Simulation summary

At the r2SCAN+rVV10 level, the (001) ThOTe surface (space group P4/nmm, #129) shows an electron affinity calculated with the slab's functional of 4.96 eV and an ionization energy calculated with the slab's functional of 5.56 eV.